Computed values

Fr3AgF4 (Immm); r2SCAN shifted to the HSE06 gap; photon energy hν at the 1 per micron onset of direct absorption: 4.78 eV; calculated absorption onset energy minus bandgap: 1.09 eV; photon energy hν at the 10 per micron onset of direct absorption: 6.38 eV; direct contribution to the absorption coefficient at 589 nm: 0.00 per μm; ideal solar cell efficiency for a 0.5 μm thick absorber with direct absorption only: 0.0 %